Simulation summary

1. supported Nb_4 cluster on bare GaN(101̄0), lowest-energy 3D or upright configuration: r2SCAN+rVV10 shortest Nb-Nb internuclear distance in the cluster 2.32 angstrom, shortest interatomic distance to N in the surface 2.07 angstrom, Σq_Bader over the cluster atoms 1.44 e, Σm_Hirshfeld over the cluster atoms (spin only) 0.2 μB, cluster adhesion energy referenced to the unrelaxed gas-phase cluster in its supported shape (positive means bound) 8.10 eV